DFT results

compound & case & theory & remark & result \\
\hline
TaI$_{5}$* → TaI$_{4}$* + I* on H-precovered, Al-terminated Al$_{3}$Ta(110) (17.2 H/nm²) & periodic surface cell of 1.4 square nanometres & harmonic transition-state theory on rev-vdW-DF2 & this method missed its lab check on clean surfaces' barriers; the surface itself rearranges; it may split as it lands; the search may have missed a lower arrangement of the layer; may include a further rebuilding of the surface; may be too fast, as any rise to the separated fragments isn't counted & base-10 logarithm of the forward reaction rate constant in s⁻¹ at 200 °C 11.8; base-10 logarithm of the forward reaction rate constant in s⁻¹ at 300 °C 11.9; base-10 logarithm of the forward reaction rate constant in s⁻¹ at 400 °C 11.9 \\
AlI$_{3}$* + CuCl* → AlClI$_{3}$* + Cu* on Al/Cu-terminated θ-CuAl$_{2}$(101) & - & harmonic transition-state theory on r²SCAN+rVV10//rev-vdW-DF2 & the same calculation in rev-vdW-DF2 missed its lab check on barriers; the path's real top is probably higher; only an estimate, as no saddle converged; further bonds break past the saddle & base-10 logarithm of the per-site forward rate constant in s⁻¹ at 200 °C and unit coverages 4.9; base-10 logarithm of the per-site forward rate constant in s⁻¹ at 300 °C and unit coverages 6.3; base-10 logarithm of the per-site forward rate constant in s⁻¹ at 400 °C and unit coverages 7.4; lg(k$_{rev}$/s⁻¹) at 300 °C, site-normalised, unit coverages 13.1 \\
the reaction SiH3N(CH3)2* → N(CH3)2* + SiH3* on Si-terminated NbSi2(10-12) precovered with 3.9 N(CH3)2 per nm² & 1.53 nm² cell & harmonic transition-state theory on rev-vdW-DF2 & this method missed its lab check on clean surfaces' barriers; an adsorbed state may be short-lived; the layer rearranges into a higher form than its reference, and a lower one may exist; the barrier may be far too high, as the top wasn't joined to the reactant; a lower path, on which other bonds change too, may exist; no saddle, as the path falls straight to the products; may be too fast, as any rise to the separated fragments isn't counted & base-10 logarithm of the forward reaction rate constant in s⁻¹ at 200 °C -2.3; base-10 logarithm of the forward reaction rate constant in s⁻¹ at 300 °C -0.3; base-10 logarithm of the forward reaction rate constant in s⁻¹ at 400 °C 1.1 \\
reaction MoH2Cp2* → MoHCp2* + H* on Mo(110) precovered with 4.6 NH per nm² & periodic surface cell of 1.75 square nanometres & harmonic transition-state theory on rev-vdW-DF2 & this method missed its lab check on clean surfaces' barriers; an adsorbate's ring lies on the surface, and has nearly left its metal; may be too fast, as any rise to the separated fragments isn't counted & base-10 logarithm of the forward reaction rate constant in s⁻¹ at 200 °C 12.2; base-10 logarithm of the forward reaction rate constant in s⁻¹ at 300 °C 12.4; base-10 logarithm of the forward reaction rate constant in s⁻¹ at 400 °C 12.5 \\
reaction Mo(N(CH3)2)4* → Mo(CH3NCH2)(N(CH3)2)3* + H* on Si-terminated tetragonal MoSi2(112) precovered with 4.8 CH3 per nm² & periodic surface cell of 1.65 square nanometres & harmonic transition-state theory on optB88-vdW//rev-vdW-DF2 & the same calculation in rev-vdW-DF2 missed its lab check on clean surfaces' barriers; the barrier may be too high, as the path starts above the reactants' lowest state; may be too fast, as any rise to the separated fragments isn't counted & base-10 logarithm of the forward reaction rate constant in s⁻¹ at 200 °C -8.9; base-10 logarithm of the forward reaction rate constant in s⁻¹ at 300 °C -5.4; base-10 logarithm of the forward reaction rate constant in s⁻¹ at 400 °C -3.0; decadic logarithm of the reactive sticking coefficient at 300 °C in the absence of blocking by the layer -16.1 \\
reaction CNH2* → NH2* + C* on Al/Cu-terminated η2-CuAl(001) (axes b < c < a) & - & harmonic transition-state theory on r²SCAN+rVV10//rev-vdW-DF2 & the same calculation in rev-vdW-DF2 missed its lab check on barriers & base-10 logarithm of the forward reaction rate constant in s⁻¹ at 200 °C 5.8; base-10 logarithm of the forward reaction rate constant in s⁻¹ at 300 °C 7.2; base-10 logarithm of the forward reaction rate constant in s⁻¹ at 400 °C 8.2; lg(k$_{rev}$/s⁻¹) at 300 °C, site-normalised, unit coverages -0.5 \\
splitting of an adsorbed NHNH molecule into 2 NH adspecies on Ir(100) & - & harmonic transition-state theory on optB88-vdW//rev-vdW-DF2 & the same calculation in rev-vdW-DF2 missed its lab check on barriers & base-10 logarithm of the forward reaction rate constant in s⁻¹ at 200 °C 8.8; base-10 logarithm of the forward reaction rate constant in s⁻¹ at 300 °C 9.7; base-10 logarithm of the forward reaction rate constant in s⁻¹ at 400 °C 10.2; lg(k$_{rev}$/s⁻¹) at 300 °C, site-normalised, unit coverages 3.7; log10 of the reactive sticking probability at 300 °C 0.0 \\
reaction Ti(CH2)(CH3)Cp2* → Ti(CH3)Cp2* + CH2* on Si-terminated C49-TiSi2(021) (axes a < c < b) & - & harmonic transition-state theory on optB88-vdW//rev-vdW-DF2 & the same calculation in rev-vdW-DF2 missed its lab check on barriers & base-10 logarithm of the forward reaction rate constant in s⁻¹ at 200 °C 3.9; base-10 logarithm of the forward reaction rate constant in s⁻¹ at 300 °C 5.4; base-10 logarithm of the forward reaction rate constant in s⁻¹ at 400 °C 6.4; lg(k$_{rev}$/s⁻¹) at 300 °C, site-normalised, unit coverages 7.9 \\